Calculations on rutile nickel fluoride (space group P4_2/mnm) with r2SCAN meta-GGA yield a lowest optical phonon at the zone centre (negative if imaginary) of 53.62 cm⁻¹.
Calculations on GaInCu2Te4 (space group I-42m) with PET-OMat-S (machine-learned potential) yield a lowest optical phonon at the zone centre (negative if imaginary) of 46.38 cm⁻¹.
Calculations on AlInTeSe2 (space group Cm) with r²SCAN+D3(BJ) yield a lowest optical phonon at the zone centre (negative if imaginary) of 30.16 cm⁻¹.
With PET-MAD-S 1.6 (machine-learned potential), we obtain for W5Ta2 (space group R-3m) a lowest optical phonon at the zone centre (negative if imaginary) of 115.5 cm⁻¹.
With DFT (PBEsol), we obtain for AlGaIr4Ni2 (space group P4/mmm) a lowest optical phonon at the zone centre (negative if imaginary) of 52.26 cm⁻¹.
With DFT (PBEsol), we obtain for Co6Ge5Al (space group Cmmm) a lowest optical phonon at the zone centre (negative if imaginary) of 108.7 cm⁻¹.
Calculations on CoInMgCl6 (space group P312) with MACE-MPA-0 (machine-learned potential) yield a lowest optical phonon at the zone centre (negative if imaginary) of 44.11 cm⁻¹.
With BEEF-vdW, we obtain for Sc3Ag2In (space group P4/mmm) a lowest optical phonon at the zone centre (negative if imaginary) of 72.22 cm⁻¹.
With PET-OMat-S (machine-learned potential), we obtain for Ti2HfScN4 (space group P2/m) a lowest optical phonon at the zone centre (negative if imaginary) of 150.0 cm⁻¹.
With DFT (PBEsol), we obtain for SnAuSc (space group P-6m2) a lowest optical phonon at the zone centre (negative if imaginary) of 40.64 cm⁻¹.
Calculations on CO2 (carbon dioxide) (space group Cmce) (at 2 GPa) with rVV10 yield a lowest optical phonon at the zone centre (negative if imaginary) of 74.21 cm⁻¹.
With PET-OMat-S+D3(BJ) (machine-learned potential), we obtain for Sn3Si3N8 (space group C2) a lowest optical phonon at the zone centre (negative if imaginary) of 90.80 cm⁻¹.
Calculations on V2Ta2C3 (space group R3m) with PET-OMAD-S (machine-learned potential) yield a lowest optical phonon at the zone centre (negative if imaginary) of 70.57 cm⁻¹.
With rVV10, we obtain for C6N6O3 (space group P2_1/c) (at 2 GPa) a lowest optical phonon at the zone centre (negative if imaginary) of 27.90 cm⁻¹.
With WC, we obtain for TiZnCd2 (space group P4/mmm) a lowest optical phonon at the zone centre (negative if imaginary) of 97.93 cm⁻¹.
Calculations on BaAsTe2F (space group C2/m) with rVV10 yield a lowest optical phonon at the zone centre (negative if imaginary) of -43.71 cm⁻¹.